Simulation summary

According to CCSD(T)//PBE0-D3(BJ), the gas-phase reaction CH3CCC(CH3)O → CH3C(O)CCCH2 + H (remark: not checked against measurements) has a reaction enthalpy at 298 K of 378.7 kJ/mol. According to transition-state theory on ωB97M-V//r2SCAN+rVV10, the reaction Si-H* + SiHCl3 → Si-Cl* + SiH2Cl2 on H-terminated Si0.5Ge0.5(100)-(2×1) (one H per dimer atom) (1.22 nm² cell, gas at 10 Pa) (remark: r2SCAN+rVV10 missed its lab check on sticking probabilities; one random arrangement of the alloy; with estimated vibrations) has a log10 of the rate constant of the reaction from the adsorbed state in s⁻¹ (250 °C) of -4.3. At the HSE06 ΔSCF on r2SCAN geometries level, P on Si's site in Si2N2O in Cmc21 (charge +1, atom: N with 1 P at 1.64 Å and 2 Si at 1.77 to 1.78 Å, 1.6 Å from the defect) (remark: such values missed their lab check) shows a core-level N 1s binding-energy shift (relative to the perfect crystal) of 1.71 eV. According to HISS, V_O with added N near the a-Al2O3/a-InGaZn4O7 interface (0.7 Å into the amorphous Al2O3 from interface 1) (remark: one site in one model; shallow levels aren't counted) has a stable charge with the Fermi level at the VBM of amorphous InGaZn4O7 of 1 e and a stable charge with the Fermi level at the CBM of amorphous InGaZn4O7 of -1 e. According to LAK on r2SCAN geometries, an O atom (neighbours Ga at 1.82 Å (which has 4 O), Ga at 1.85 Å (5 O), Zn at 2.10 Å (5 O); 3.34 Å from the defect) at an O vacancy holding one H (charge +1; as H on metal; the missing O was bonded to 2 In and 2 Zn; nearest metals In at 2.1 Å, In at 2.3 Å, Zn at 2.5 Å, Zn at 3.1 Å and In at 3.7 Å) in non-crystalline In–Ga–Zn oxide with [In]:[Ga]:[Zn] = 2:1:2 (remark: such values missed their lab check; a learned potential made the glass) has a quadrupole coupling C_Q of ¹⁷O of 3.62 MHz and a field-gradient asymmetry η of 0.26. At the DLPNO-CCSD(T)/CBS//B3LYP-D4 plus ωB97M-V/SMD solvation level, the reaction of HF with SiF(NHSiH3)3 in water to give SiF2(NHSiH3)2 and SiH3(NH2) (undissociated molecules at 1 mol/L in pure water, no explicit solvent) (remark: checked against only a few measurements; the continuum hydrates HF too weakly) shows a Gibbs energy of reaction at 25 °C of -67.9 kJ/mol. According to r2SCAN-D4//ωB97X-D3(BJ), electron-impact cracking of MoBr(CO)2 gas to MoBr(CO)⁺ + CO + 2e⁻ (remark: not checked against measurements; a ground state's spin is unsure) has a thermochemical threshold energy at 0 K of 9.62 eV. At the HSE06 on r2SCAN geometries level, an O atom (bonded to 3 In; 3.04 Å from the defect) at an O vacancy holding one H (charge -1; as H on metal; the missing O was bonded to 4 In; nearest metals In at 1.7 Å, In at 1.9 Å, In at 2.2 Å, In at 3.1 Å and In at 3.7 Å) in non-crystalline In–Ga–Zn oxide with [In]:[Ga]:[Zn] = 10:1:1 (remark: such values missed their lab check; a learned potential made the glass; it may ionize in a larger cell; metals trap two of the electrons, and in HSE06 such forms are almost never as stable as charge +1) shows a quadrupole coupling C_Q of ¹⁷O of -4.38 MHz. According to DFT (LDA), layered hexagonal (held flat) AlN with Sc on 27.1% of the cation sites (clamped to the wurtzite phase's (0001) plane at 0% biaxial strain, one quasi-random Al35Sc13N48 cell) (remark: not checked against measurements) has a lattice constant a of 3.211 Å and a lattice constant c of 4.399 Å. According to HSE06 on r2SCAN geometries, an O vacancy (charge +1) in non-crystalline InGaZnO4 (remark: not checked against measurements; a learned potential made the glass; such forms are almost never the stable ones; most sites may ionize in a larger cell; some sites ionize in HSE06) has a standard deviation of the whole ESR pattern from In, Ga and H hyperfine splittings (mean over 53 sites) of 196.5 mT, a standard deviation of the whole ESR pattern from In, Ga and H hyperfine splittings (lowest of 53 sites) of 7.0 mT, a standard deviation of the whole ESR pattern from In, Ga and H hyperfine splittings (highest of 53 sites) of 538.2 mT and a scatter (1σ) of the standard deviation of the whole ESR pattern from In, Ga and H hyperfine splittings (over 53 sites) of 153.1 mT. At the PBEsol on r2SCAN geometries level, interstitial H (2.0 Å into the monoclinic ZrO2(010) from the electrode's outer plane; nearest its centre are H at 0.0 Å, O at 1.0 Å and O at 2.1 Å) in a stack of monoclinic ZrO2(010) between TiN(001) electrodes with 5.5 more O per nm² (remark: atoms' shifts narrowly missed their lab check; one small model of the interface) shows an initial-state O 1s binding-energy shift caused by the defect (mean over 2 atoms 3.5 Å from the defect's centre) of 0.04 eV. According to harmonic transition-state theory on RPBE//rev-vdW-DF2, the reaction SiCl2N(CH3)2* → SiClN(CH3)2* + Cl* on Si-terminated NiSi2(111) has a log10 of the forward rate constant in s⁻¹ (200 °C) of 1.8, a log10 of the forward rate constant in s⁻¹ (300 °C) of 3.4, a log10 of the forward rate constant in s⁻¹ (400 °C) of 4.6 and a log10 of the backward rate constant in s⁻¹ (300 °C, per site at unit coverages) of 3.4. At the optB88-vdW//rev-vdW-DF2 level, SiFI2* → SiI2* + F* on the Si-terminated CoSi2(111) surface (remark: the same calculation in rev-vdW-DF2 missed its lab check) shows an activation barrier from the adsorbed reactant of 0.50 eV. According to HSE06 on r2SCAN+rVV10 geometries, antipolar orthorhombic (Pbca) ZrO2 with Y on 12.5% of the cation sites and Ta on 12.5% of the cation sites (stress-free, one quasi-random Zr24Y4Ta4O64 cell) (remark: not checked against measurements) has a highest filled level relative to the polar Pca21 phase's (aligned at the anions) of -0.06 eV and a lowest empty level relative to the polar Pca21 phase's (aligned at the anions) of -0.18 eV. According to HSE06 on r2SCAN geometries, a Zn atom (bonded to 4 O; 3.55 Å from the defect) at an O vacancy holding one H (charge +1; as H on metal; the missing O was bonded to 1 In and 3 Zn; nearest metals Zn at 1.9 Å, Zn at 2.0 Å, In at 2.3 Å, Zn at 2.4 Å and Zn at 3.1 Å) in amorphous In-Zn-O with In:Zn = 1:3 (remark: such values missed their lab check; a learned potential made the glass; the sign means little, as η is near 1) has a quadrupole coupling C_Q of ⁶⁷Zn of -22.5 MHz. At the r2SCAN on r2SCAN+rVV10 geometries level, a vacuum-separated HfO2 (101) slab containing 6 cation planes and constructed from the tetragonal structure (space group P42/nmc) (indexed on a 3.6 × 3.6 × 5.2 Å cell, bare, doped with 1 Zr for Hf per 45 Å² cell, dopants in the second cation layer) (remark: the same calculation in r2SCAN+rVV10 missed its lab check; the doped film is only metastable; the doped film is only metastable with the dopants in the middle) shows a segregation energy from the film's middle (negative if favorable) of 0.009 eV per Zr.